According to r2SCAN-D4/SMD//B3LYP-D4, neutral aqueous hydrolysis of Si(OH)2F–OSi(OH)3 (a cluster mimicking SiO2) at the Si–O bond (6 additional explicit water molecules, pure water, associative mechanism) (remark: this method missed its lab check) has a Gibbs energy barrier at 25 °C (largest rise from the reactants or any minimum reached first) of 47.4 kJ/mol and a log10 of the Eyring rate per bond in s⁻¹ (25 °C, in pure water) of 4.5.

According to harmonic transition-state theory on r2SCAN+rVV10//rev-vdW-DF2, NH3(ads) → NH2(ads) + H(ads) on Mo(110) at a CH2CHCHCH2 precoverage of 1.8 nm⁻² (lateral cell area: 1.12 nm²) (remark: the same calculation in rev-vdW-DF2 missed its lab check on clean surfaces' barriers; the layer has a lower arrangement that the search missed) has a log10 of the forward rate constant in s⁻¹ (200 °C) of 6.1, a log10 of the forward rate constant in s⁻¹ (300 °C) of 7.2, a log10 of the forward rate constant in s⁻¹ (400 °C) of 8.0 and a log10 of the backward rate constant in s⁻¹ (300 °C, per site at unit coverages) of -4.3.

At the r2SCAN+rVV10 level, the band of the bend of OH bonded to three La (the higher in wavenumber of 2 such; one mode per cell) at the reacting site before the step O-H* + SiMe3(NMe2) → O-SiMe3* + HNMe2 on hydroxylated (0001) surface of hexagonal La2O3 with 10.0 OH groups per square nanometer (A_cell = 1.2 nm²) (remark: not checked against measurements; one of several forms of this termination) shows an infrared intensity (per cell, field normal to the surface) of 0.5 km/mol.

According to harmonic transition-state theory on RPBE//rev-vdW-DF2, H2O* → OH* + H* on acac-precovered Ir(211) (1.6 acac/nm²) (1.82 nm² cell, acac: acetylacetonate) (remark: the layer rearranges into a lower form than its reference; the layer has a lower arrangement that the search missed; counts from the reactant's rearranged layer; the top may be too high, as its layer is in a higher form than the reactant's; the search may have missed a lower arrangement of the layer) has a log10 of the forward rate constant in s⁻¹ (200 °C) of 3.7, a log10 of the forward rate constant in s⁻¹ (300 °C) of 5.3 and a log10 of the forward rate constant in s⁻¹ (400 °C) of 6.5.

At the r2SCAN+rVV10 level, 1L Ga2Se2Te (α-In2Se3 prototype, bottom→top Se-Ga-Se-Ga-Te) (the polar form is the one with its fourfold metal below, lowest form kept from a search in a 2×2 cell, on the polar form's lattice, space group Cm) (remark: not checked against measurements; the gap closes away from the polar form, so it's sensitive to the k-mesh; only roughly relaxed, and may have returned to the polar or another known form) shows an energy relative to the polar form of -90.00 meV per 5-atom cell.

According to r2SCAN-D4//ωB97X-D3(BJ), the gas-phase dissociative ionization e⁻ + SiF3(NMe2) → SiF3 + NMe2⁺ (rearranged) + 2 e⁻ (remark: not checked against measurements) has a thermochemical threshold energy at 0 K of 10.16 eV.

At the r2SCAN+rVV10 level, wurtzite AlN in which Ca replaces 6.25% of the cations and 2.08% of the N sites are left vacant for charge compensation (σ = 0, Al45Ca3N47 SQS (one configuration), homogeneous P reversal, wurtzite → h-BN-like → inverted wurtzite) (remark: not checked against measurements) shows a switching barrier of 188.3 meV per formula unit, an energy of the reversed state relative to the start, with the dopants left in place of -3.3 meV per formula unit and a spontaneous polarization (half the charge switched along c) of 124.4 μC/cm².

According to r2SCAN, Al at the Zn position complexed with Na at the Zn position in zinc-blende ZnS (charge 0, Cs symmetry, local vibrational mode: the 5th highest of 5 found about its light atoms, mostly of atoms other than the defect's Al, in a phonon gap) (remark: the defect has a further local mode, which wasn't calculated) has a share of the mode's kinetic energy (on an S 2.22 Å from the defect's Al) of 0.15, a share of the mode's kinetic energy (on an S 2.29 Å from the defect's Al, the higher in share of 2 such) of 0.13, a share of the mode's kinetic energy (on a nearby S, the highest in share of 3 such) of 0.12, a share of the mode's kinetic energy (on an S 2.29 Å from the defect's Al, the lower in share of 2 such) of 0.10, a share of the mode's kinetic energy (on a nearby S, the 2nd highest in share of 3 such) of 0.10 and a share of the mode's kinetic energy (on a nearby S, the 3rd highest in share of 3 such) of 0.09.

At the HSE06 ΔSCF on r2SCAN+rVV10 geometries level, an N atom (bonded to C and Ta) of intact adsorbed Ta(NtBu)(NEt2)3 on bare β-Si3N4(0001) (coverage 0.67 per nm²) (remark: not checked against measurements; the surface is metastable, as it has a lower form) shows a core-level N 1s binding-energy shift (relative to N bonded to C and Ta in gaseous Ta(NtBu)(NEt2)3) of 1.51 eV.

According to HSE06 on r2SCAN geometries, an In atom (bonded to 6 O; 3.14 Å from the defect) at interstitial H (charge +1; as a hydroxyl; nearest metals Ga at 2.5 Å, In at 2.6 Å, In at 2.6 Å, In at 2.9 Å and In at 3.1 Å) in amorphous mixed oxide of indium, gallium and zinc in the atomic proportions 5:1:3 (remark: such values missed their lab check, which had only other elements; a learned potential made the glass) has a quadrupole coupling C_Q of ¹¹⁵In of -267 MHz.

According to TASK on r2SCAN geometries, AlAs (F-43m) at a substitutional S doping level of 3.4×10²⁰ cm⁻³ (As-site dopant fraction x = 1.56%) (neutral dopants in a periodic supercell, undoped r2SCAN lattice parameters, without SOC) (remark: not checked against measurements) has a Fermi level above the conduction band edge of 0.228 eV.

According to RPBE//rev-vdW-DF2, NH2/Ru(10-15) with 1.8 EtCp nm⁻² preadsorbed (lateral cell area: 1.69 nm²) (remark: the same calculation in rev-vdW-DF2 missed its lab check on clean surfaces) has a formation energy (against NH3(g) and H2(g)) of -0.57 eV.